DFT results

When a Si DB (SiO2≡Si•) near the SiO2/strained Si0.75Ge0.25(110) interface (Si0.75Ge0.25 lattice-matched to Si) (1.4 Å into the amorphous SiO2 from interface 1, total charge 0, reaction: Si-F + H2O → Si-OH + HF) is calculated with HSE06 + transition-state theory with a kT/h prefactor (remark: one path at one site in one model; an end point may not be fully relaxed; the path dips below its start; the reactants have a lower arrangement; not checked against measurements), the log10 of the ZPE-corrected forward rate constant in s⁻¹ at 125 °C is 8.0 and the log10 of the ZPE-corrected forward rate constant in s⁻¹ at 400 °C is 10.2.
We ran HSE06 on an added N atom (bonded to 2 O at 1.31 to 1.48 Å with an angle of 108°; 0.4 Å into the amorphous Al2O3 from the interface) at an O vacancy with added N (charge +4; spin moment 1 μB; 0.4 Å into the amorphous Al2O3 from the interface) in a stack of amorphous Al2O3 on amorphous InGaZnO4 (remark: one small model of the interface; includes a wider rearrangement of the stack; an unsure alignment; atoms move off their sites; the passivant doesn't stay bonded at the defect) and found that its IAO partial charge on N in the ground state is 0.14 e.
When the sublimation Cu3(C5BrF6N2)3(s) → Cu3(C5BrF6N2)3(g) (C5BrF6N2 has SMILES FC(F)(F)c1n[n-]c(C(F)(F)F)c1Br) (molecular crystal, space group P21/c, 8 formula units per primitive cell, an ordered model of a disordered crystal) is calculated with r2SCAN+rVV10//rev-vdW-DF2 (remark: the same calculation in rev-vdW-DF2 missed its lab check on differences between like compounds), the sublimation energy excluding zero-point and thermal contributions is 218.5 kJ mol⁻¹ and the sublimation enthalpy at 298 K from the static energy with a −2RT correction is 213.6 kJ mol⁻¹.
We ran r2SCAN ΔSCF on r2SCAN+rVV10 geometries on a C atom (in C2H6In; bonded to 3 H and In; one of 2 alike) of the adsorbed product of the step InMe3 → InMe2* + Me* on bare InAs(110) (coverage 0.64 per nm²) (remark: not checked against measurements; the product may have lower forms) and found that its C 1s core-level shift relative to C bonded to 3 H and In in gas-phase InMe3 is -0.83 eV, its initial-state part of the C 1s shift relative to C bonded to 3 H and In in gaseous InMe3 is 1.04 eV and its final-state effect in the C 1s core-level binding energy shift with respect to C coordinated to 3 H and In in gas-phase TMIn is -1.87 eV.